DFT results

Si2Cl6* splitting into 2 SiCl3* on Si-terminated TaSi2(10-12) precovered with 5.2 I per nm², slab area 1.53 × 10⁻¹⁴ cm² per cell
functional: r²SCAN+rVV10//rev-vdW-DF2
remark: the same calculation in rev-vdW-DF2 missed its lab check on clean surfaces' barriers; only an estimate, as no saddle converged
activation energy from the adsorbed reactant: 2.58 eV
transition-state energy referenced to the vapour-phase reactant: 1.98 eV

hydroxylated w-ZnO(0001) with a bridging OH coverage of 5.6 nm⁻², surface Zn atom (bonded to H and 3 O; 1.1 Å below the adsorbate-free surface's top heavy atom) beside intact adsorbed SiH4, adsorbed at an areal density of 0.92/nm²
functional: HSE06 ΔSCF on r²SCAN+rVV10 geometries
remark: its lab check passed, but had no case like this; the slab has an unscreened polarization field; the slab's own field lowers the top's lines by roughly 0.2 eV against the substrate's; its calibration, in a metal, may not carry over; at best metastable, as a reacted form is lower; a bond of the surface opens
Zn 2p3/2 binding energy (referenced to the vacuum level of the adsorbate-free surface, calibrated to one measured line): 1024.29 eV

reaction Ti(N(CH3)2)4* → Ti(CH3NCH2)(N(CH3)2)3* + H* on Si-terminated C54-TiSi2(111) precovered with 8.8 Cl per nm², slab area 1.82 × 10⁻¹⁴ cm² per cell
functional: harmonic transition-state theory on optB88-vdW//rev-vdW-DF2
remark: the same calculation in rev-vdW-DF2 missed its lab check on clean surfaces' barriers; the surface itself rearranges; an adsorbed state may be short-lived; only a state on top of the layer, and a chemisorbed one may have been missed; the layer has a lower arrangement that the search missed; the layer rearranges into a higher form than its reference, and a lower one may exist; may include a further rebuilding of the surface; may be too fast, as any rise to the separated fragments isn't counted
base-10 logarithm of the forward reaction rate constant in s⁻¹ at 200 °C: -6.9
base-10 logarithm of the forward reaction rate constant in s⁻¹ at 300 °C: -4.1
base-10 logarithm of the forward reaction rate constant in s⁻¹ at 400 °C: -2.2

beta-Si3N4, vacancy–hydrogen complex (Va_N–H_i), 3-fold Si-coordinated N site, mean distance 1.73 Å, total magnetic moment 0 μB for q = +2 and 1 μB for q = +1
functional: DD-r²SCAN
remark: one charge is never the lowest (negative U); such values missed their lab check
emission linewidth at 0 K for electron capture by the +2 charge state: 0.44 eV
emission FWHM at 0 K for hole capture in charge state +1: 0.62 eV

amorphous In-Ga-Zn oxide (In:Ga:Zn = 1:2:1), O atom (bonded to 1 In and 2 Ga at 1.81 to 2.30 Å), defect-free, quenched sample 6
functional: HSE06 on r²SCAN geometries
remark: such values missed their lab check; a learned potential made the glass
¹⁷O QCC (C_Q): 5.42 MHz

bare W(110), Cl atom (bonded to Al, and to W of the surface) of intact adsorbed AlMe2Cl, coverage 0.88 per nm²
functional: r²SCAN+rVV10
remark: at best metastable, as a reacted form is lower
bond length d(Cl-Al): 2.33 angstrom
adsorbate–substrate bond distance d(Cl–W): 2.53 angstrom
z coordinate relative to the highest non-hydrogen atom of the slab without adsorbate: 2.5 angstrom

adsorbate-free Mo(110), C atom (bonded to 3 H and N; one of 4 alike) of intact adsorbed W(NtBu)2(NMe2)2, adsorbed at an areal density of 0.65/nm²
functional: PBEsol ΔSCF on r²SCAN+rVV10 geometries
remark: its lab check passed, but had no case like this; partly dissociated, with a bond stretched by over 18%; at best metastable, as a reacted form is lower
EB(C 1s) (EF = 0, calibrated to one experimental line): 285.21 eV

interstitial Y in amorphous BN with sp²-hybridized bonding, q = +3, EF = Eg/2 above the VBM, average of the lowest-energy sites of all cells
functional: PBEsol on r²SCAN geometries
remark: not checked against measurements; the glass is a bond-switching model; the glass settled further in some cells
E_sol (ref. bulk Y): -0.78 eV
solution energy relative to a free Y atom: -5.39 eV

the reaction Rh(EtCp)(chd)* + O* → Rh(EtCp)* + cyclo[CH(O)CHCH2CH2CHCH]* on Rh(211) precovered with 7.9 O per nm², 1.78 nm² cell, chd: 1,3-cyclohexadiene
functional: harmonic transition-state theory on optB88-vdW//rev-vdW-DF2
remark: the same calculation in rev-vdW-DF2 missed its lab check on clean surfaces' barriers; the layer rearranges into a higher form than its reference, and a lower one may exist; an adsorbate's ring lies on the surface, and has nearly left its metal; the barrier may be too high, as the path starts above the reactants' lowest state; the barrier may be too low, as DFT didn't follow the whole path; DFT didn't follow the whole path; may be too fast, as any rise to the separated fragments isn't counted
log10 of the forward reaction rate per site in s⁻¹ at unit coverages and 200 °C: -17.1
log10 of the forward reaction rate per site in s⁻¹ at unit coverages and 300 °C: -11.8
log10 of the forward reaction rate per site in s⁻¹ at unit coverages and 400 °C: -8.1

OH-terminated amorphous InGaZnO4 (6.9 OH nm⁻²), surface O atom (bonded to Ga, and to W of the adsorbate; 0.2 Å below the adsorbate-free surface's top heavy atom; one of 2 alike) beside the adsorbed product of the step O-H* + O-WF5* → (O)2WF4* + HF (earlier: WF6 binds at O-H and loses F as HF), adsorbed at an areal density of 0.86/nm²
functional: HSE06 ΔSCF on r²SCAN+rVV10 geometries
remark: its lab check passed, but had no case like this; one small patch, and a learned potential made the glass; the surface is metastable, as it has a lower form; the product may have lower forms
O 1s binding energy (referenced to the vacuum level of the adsorbate-free surface, calibrated to one measured line): 536.77 eV
O 1s BE shift from the substrate signal: 2.24 eV

Ru(0001) fully covered with fcc-site H, surface Ru atom (bonded to 3 H and 9 Ru, and to C of the adsorbate; level with the adsorbate-free surface's top heavy atom) beside intact adsorbed C2H2, adsorbed at an areal density of 0.99/nm²
functional: PBEsol ΔSCF on r²SCAN+rVV10 geometries
remark: at best metastable, as a reacted form is lower; a bond of the surface opens
EB(Ru 3d5/2) (EF = 0, calibrated to one experimental line): 279.83 eV
Ru 3d5/2 BE shift from the substrate signal: -0.17 eV

polar o-ZrO2 co-doped on the cation sublattice with La (6.25%) and Ta (6.25%), biaxially strained (0%) (001) film, single Zr28La2Ta2O64 SQS, coherent polarization reversal by exchange of the polar and nonpolar spacer layers
functional: GGA-PBEsol
remark: not checked against measurements
energy difference between the reversed and initial states at fixed dopant positions: -3.6 meV per formula unit
Ps = ΔP/2 along the c axis: 51.9 μC cm⁻²